Computed values

Compound & Space group & Case & Functional & Result & experiment \\
\hline
orthorhombic Cd$_{2}$PbS$_{3}$ & Imm2 & uniaxial strain ε = +4.5% along [001] & HISS & computed smallest direct gap 2.814 eV & - \\
rhombohedral TlCsBr$_{2}$ & R$\bar{3}$m & - & PBEsol & computed smallest direct gap 3.243 eV & - \\
scheelite-type HfSiO4 & I41/a & -2.4% biaxial strain in the (110) plane & HSE12s & computed smallest direct gap 7.101 eV & - \\
monoclinic CaSbO$_{2}$Cl & P2$_{1}$/m & under biaxial strain of +2% in the (001) plane, other dimensions fixed & HSE06 & computed smallest direct gap 4.884 eV & - \\
orthorhombic TiAuAgCs$_{2}$S$_{4}$ & C222 & under 0.5 GPa pressure & HSE06 & computed smallest direct gap 2.831 eV & - \\
orthorhombic MgCa$_{2}$AsSb & Cmc2$_{1}$ & under 4 GPa pressure & TASK & computed smallest direct gap 2.024 eV & - \\
tetragonal Ac$_{2}$CdO$_{4}$ & I4/mmm & - & r2SCAN & computed smallest direct gap 3.208 eV & - \\
rhombohedral CdS & R3m & - & HSE06 & computed smallest direct gap 2.209 eV & CdS (P63mc): band gap 2.4 eV (bulk) \\
rhombohedral TaLaBa$_{2}$O$_{6}$ & R$\bar{3}$ & - & vdW-DF-C09 & computed smallest direct gap 3.720 eV & - \\
monoclinic VMg$_{3}$O$_{4}$ & P2/c & biaxial ε$_{∥}$ = -2.4%, (100) plane & r2SCAN0 & computed smallest direct gap 5.051 eV; largest spin moment on one atom 2.602 μB & - \\
rhombohedral InNaLi$_{2}$Cl$_{6}$ & R3 & - & GW (G₀W₀@LDA) & computed smallest direct gap 6.185 eV & - \\
ScInAl2O6 & P-3m1 & - & PBEsol & computed smallest direct gap 3.152 eV & - \\
tetragonal CdAs$_{2}$ & I4$_{1}$22 & uniaxial strain ε = -2.4% along [110] & M06-HF & computed smallest direct gap 5.324 eV & - \\
orthorhombic Li$_{2}$Na$_{3}$I$_{5}$ & Imm2 & - & HSE06 & computed smallest direct gap 4.358 eV & - \\
tetragonal MgNaSb & P4/nmm & - & r2SCAN+rVV10 & computed smallest direct gap 1.600 eV & - \\
MgHgTe2 & Pmn21 & at 1 GPa & DD-PBE0 & computed smallest direct gap 1.353 eV & - \\